Computed values

With HSE06, we obtain for a F dopant on an O site neighboring a Sn dopant on a Hf site (F_O–Sn_Hf) in monoclinic HfO₂ (ground-state configuration in each charge state) (remark: not checked against measurements) a V_rel (q = -1, EF = VBM) of 13.8 Å^3, a relaxation volume for q = -1, EF at the CBM of 13.7 Å^3, a sensitivity of the defect formation energy to biaxial tensile strain in the (001) plane, charge state -1, electron chemical potential at the VBM of -221 meV/% and a linear coefficient of E_f(ε) for uniaxial stress in the [100] direction, ε > 0 in tension, charge state -1, εF at the VBM of -120 meV/%.
With r²SCAN, we obtain for an interstitial Sn atom (Snᵢ) in 4H-SiC (space group P6₃mc) (in the lowest-energy configuration along its migration path) (remark: a rival form or path lies close; not checked against measurements) a V_rel (q = +2, EF = VBM) of 21.2 Å^3 and a relaxation volume for q = +2, EF at the CBM of 21.9 Å^3.
Calculations on Ga on a lattice site (Ga_Si) in Si-I (ground-state configuration in each charge state) with HSE06 yield a V_rel (q = -1, EF = VBM) of 3.3 Å^3, a relaxation volume for q = -1, EF at the CBM of 6.1 Å^3, a sensitivity of the defect formation energy to biaxial tensile strain in the (001) plane, charge state -1, electron chemical potential at the VBM of -25 meV/% and a linear coefficient of E_f(ε) for uniaxial stress in the [110] direction, ε > 0 in tension, charge state -1, εF at the VBM of -12 meV/%.